WV₄C₅ (space group #156)
functional: RPA@r2SCAN
formation energy from the elements: 0.05 eV atom⁻¹

C₅H₃I₂N (space group #42), at 3 GPa
functional: HSE06+BSE
binding energy of the first direct exciton: 0.780 eV
optical gap (lowest bright exciton): 3.364 eV
589 nm refractive index with excitonic contributions included: 2.319

MoCo4Al5 (space group P4/mmm)
functional: MACE-MPA-0 (machine-learned potential)
average volume per atom: 12.3 A^3/atom

Sr₃TiSiO₇ (space group #107)
functional: DFT (r2SCAN)
average volume per atom: 12.1 A^3/atom

cubic CaSiO₃ perovskite, biaxial ε∥ = -1.5%, (001) plane
functional: WC
electron band mass: 0.51 m0

TaNi₂B₄ (space group #71), at 1.5 GPa
functional: DFT (LDA)
density of electronic states g(E) within roughly 0.2 eV on either side of the Fermi level: 0.388 states/eV per atom

In₄BP₃As₂ (space group #44)
functional: DFT (r2SCAN)
formation energy from the elements: -0.20 eV atom⁻¹

Pd3CuSn2Sb6 (space group R-3)
functional: DFT (r2SCAN)
formation energy from the elements: -0.19 eV atom⁻¹